At the r2SCAN level, a (11-1)-oriented BiInO4 surface (space group No. 13) shows a surface energy of 1.06 J/m^2.

At the r2SCAN level, a (001)-oriented HfTa2Nb2W12Os2 surface (space group No. 65) shows a surface energy of 3.16 J/m^2.

At the r2SCAN level, a (110)-oriented Ba2HfZrN4 surface (space group No. 82) shows a surface energy of 1.36 J/m^2.

At the r2SCAN level, a (10-11) slab of potassium tetrasilicate (K2Si4O9) (space group No. 176) (remark: perhaps lowered by a distortion) shows a surface energy of 1.45 J/m^2.

According to r2SCAN+rVV10, a (10-14)-oriented Sr2La2O5 surface (space group No. 166) has a surface energy of 1.20 J/m^2.

According to r2SCAN+rVV10, a (211)-oriented Cu3TiTe4 surface (space group No. 215) has a surface energy of 0.66 J/m^2.

At the r2SCAN+rVV10 level, a (011)-oriented MgZn2Cl6 surface (space group No. 24) shows a surface energy of 0.36 J/m^2.

At the r2SCAN+rVV10 level, a (010)-oriented Tl2ThTe3 surface (space group No. 70) shows a surface energy of 0.39 J/m^2.

At the PBEsol level, a (331)-oriented Ti2ReAl surface (space group No. 225) shows a surface energy of 2.44 J/m^2.

According to r2SCAN+rVV10, a (101)-oriented Sb3AsS4Br4 surface (space group No. 1) has a surface energy of 0.20 J/m^2.

At the r2SCAN level, a (0001)-oriented Ta7Nb12N20 surface (space group No. 187) shows a surface energy of 0.97 J/m^2.

According to r2SCAN, a (12-2) slab of magnesium diarsenate (Mg2As2O7) (space group No. 14) has a surface energy of 0.92 J/m^2.

At the r2SCAN level, a (11-20)-oriented Ta7O13N3 surface (space group No. 160) shows a surface energy of 0.82 J/m^2.

According to r2SCAN, the (401) surface of YHf2WRe5 (space group C2221) has a surface energy of 2.88 J/m^2.

According to r2SCAN, a (10-11)-oriented Y2ZrN3 surface (space group No. 194) has a surface energy of 1.77 J/m^2.

At the r2SCAN level, a (010)-oriented Ba16PbPt7O24 surface (space group No. 38) shows a surface energy of 1.13 J/m^2.

At the r2SCAN level, a (110)-oriented LaRhSi3 surface (space group No. 107) shows a surface energy of 1.27 J/m^2.

At the r2SCAN level, a (11-20)-oriented Ge2Nb9S6 surface (space group No. 189) shows a surface energy of 0.93 J/m^2.

According to r2SCAN, the (010) surface of GaBAs2 (space group Pna21) has a surface energy of 0.76 J/m^2.

According to r2SCAN, a (100)-oriented LiGdHg16Be2Se20 surface (space group No. 81) (remark: perhaps lowered by a distortion) has a surface energy of 0.27 J/m^2.

At the r2SCAN+rVV10 level, the (11-20) surface of Sn7Ge24TcTe32 (space group R3m) (remark: perhaps lowered by a distortion) shows a surface energy of 0.47 J/m^2.

According to r2SCAN, a (211)-oriented Ba2RuTaO6 surface (space group No. 225) has a surface energy of 1.42 J/m^2.

At the r2SCAN+rVV10 level, a (001)-oriented Ba3SrAg8Si4S16 surface (space group No. 111) shows a surface energy of 0.53 J/m^2.

According to PBEsol, a (10-10)-oriented Hf7N surface (space group No. 194) has a surface energy of 2.03 J/m^2.

According to r2SCAN, the (02-21) surface of Sr15SiO16 (space group R3m) (remark: may be polar) has a surface energy of 0.63 J/m^2.

At the r2SCAN+rVV10 level, a (001)-oriented beta-tetraphosphorus trisulfide diiodide surface shows a surface energy of 0.16 J/m^2.

At the r2SCAN level, the (11-1) surface of AgCu2VO4 (space group C2/c) (remark: may be polar) shows a surface energy of 0.43 J/m^2.

According to r2SCAN, the (110) surface of Fe3NiAl4 (space group P4/mmm) has a surface energy of 1.82 J/m^2.

At the r2SCAN+rVV10 level, a (100)-oriented CsIn3Br6 surface (space group No. 58) shows a surface energy of 0.19 J/m^2.

At the r2SCAN level, a (110)-oriented WSi surface (space group No. 198) shows a surface energy of 2.34 J/m^2.

At the r2SCAN level, a (110)-oriented NiRhBi4 surface (space group No. 10) (no spin) shows a surface energy of 0.60 J/m^2.

At the r2SCAN+rVV10 level, a (11-20)-oriented B2SeS surface (space group No. 160) shows a surface energy of 1.14 J/m^2.